First-principles data

Calculations on NiIrPt in P-3m1, #164 with DFT (LDA) yield a total magnetic moment per atom of 0.00 μ_B/atom.
With r²SCAN+rVV10, we obtain for Cu2Ga2Te3Se in C2, #5 a total magnetic moment per atom of 0.00 μ_B/atom.
With DFT-r2SCAN, we obtain for Cu15V9O32 in C2/m, #12 a total magnetic moment per atom of 0.07 μ_B/atom.
With DFT-r2SCAN, we obtain for Nb2Fe3Co9P7 in P-6, #174 a total magnetic moment per atom of 0.49 μ_B/atom.